formula	symmetry	measured	functional	remark	Hill shear modulus [GPa]	VRH Young's modulus [GPa]	C11 [GPa]	C12 [GPa]	C13 [GPa]	C33 [GPa]
FeMoPSb	P3m1	-	MACE-MPA-0 (machine-learned potential)	-	56.50	146.4	174.2	65.54	103.5	195.3
cesium platinum palladium fluoride (Cs₄PtPdF₁₂)	R3̄m, #166	-	PET-MAD-S 1.6 (machine-learned potential)	-	12.87	31.16	35.82	8.74	9.77	33.19
alpha-titanium	P6₃/mmc, #194	shear modulus 44 GPa (α (hcp), 293 K), Young's modulus 115.7 GPa (293 K), C11 162.4 GPa (hcp, single crystal, 298 K), C12 92 GPa (α, hexagonal close-packed, single crystal, 298 K, adiabatic), C13 66 GPa (single crystal), C33 181 GPa (α (hcp), single crystal, 298 K)	EAM (force field)	-	37.46	100.5	148.6	88.93	68.44	202.3
Ti₂AgIn intermetallic	P4mm, #99	-	PET-OMat-S (machine-learned potential)	doubtful: the cell is unstable against strain in DFT	30.44	82.54	112.5	103.5	75.58	126.6